Simulation summary

Task: estimate the DFT-r2SCAN result for IrPt2Zn5 [I4/mmm].
Answer: interband part of Im ε(ω) at a photon energy of 3 eV 9.7 and interband part of Im ε(ω) at a photon energy of 5 eV 8.1

Task: estimate the DFT-r2SCAN result for orthorhombic Y2IrPtSi4 [Amm2].
Answer: interband part of Im ε(ω) at a photon energy of 0.5 eV 46, interband part of Im ε(ω) at a photon energy of 0.75 eV 38, interband part of Im ε(ω) at a photon energy of 1 eV 28, interband part of Im ε(ω) at a photon energy of 1.25 eV 20, interband part of Im ε(ω) at a photon energy of 1.5 eV 18 and interband part of Im ε(ω) at a photon energy of 2 eV 13

Task: estimate the DFT-r2SCAN result for Sc3AgAl3Si2 [P-62m].
Answer: interband part of Im ε(ω) at a photon energy of 3 eV 14 and interband part of Im ε(ω) at a photon energy of 5 eV 9.4

Task: estimate the DFT-r2SCAN result for monoclinic V2WMoC3 [Cm].
Answer: interband part of Im ε(ω) at a photon energy of 0.5 eV 68, interband part of Im ε(ω) at a photon energy of 0.75 eV 51, interband part of Im ε(ω) at a photon energy of 1 eV 52, interband part of Im ε(ω) at a photon energy of 1.25 eV 40, interband part of Im ε(ω) at a photon energy of 1.5 eV 31 and interband part of Im ε(ω) at a photon energy of 2 eV 21